According to DFT-r2SCAN, Li$_{24}$BeZn$_{7}$P$_{4}$ (space group P3m1) has a G-modulus of 32 GPa and a Young modulus of 76 GPa.

At the DFT-r2SCAN level, GaHf2TaO8 (space group Imm2) shows a G-modulus of 103 GPa and a Young modulus of 268 GPa.

At the DFT-r2SCAN level, ThHf$_{2}$N$_{4}$ (space group Cmcm) shows a G-modulus of 129 GPa and a Young modulus of 325 GPa.

At the DFT-r2SCAN level, CuPt-ordered In$_{2}$AsP shows a G-modulus of 31 GPa and a Young modulus of 81 GPa.

According to DFT-r2SCAN, W$_{2}$NiPt$_{3}$ (space group Pmm2) has a G-modulus of 134 GPa and a Young modulus of 350 GPa.

According to r²SCAN+D4, BiPtTe (space group P3m1) has a G-modulus of 18 GPa and a Young modulus of 48 GPa.

At the r²SCAN+U level, Bi$_{2}$NiO$_{4}$ (space group P4/ncc) shows a G-modulus of 35 GPa and a Young modulus of 90 GPa.

According to r²SCAN+rVV10, InAlOTe2 (space group Cm) has a G-modulus of 11 GPa and a Young modulus of 27 GPa.

According to r²SCAN+rVV10, BaHgSe$_{2}$ (space group Pnma) has a G-modulus of 17 GPa and a Young modulus of 43 GPa.

According to r²SCAN+rVV10, MnW$_{18}$S$_{35}$ (space group P3m1) has a G-modulus of 42 GPa and a Young modulus of 102 GPa.

According to DFT-r2SCAN, K6SeS2 (space group Immm) has a G-modulus of 9 GPa and a Young modulus of 24 GPa.

At the r²SCAN+U level, double perovskite Ba2CoMoO6 shows a G-modulus of 68 GPa and a Young modulus of 176 GPa.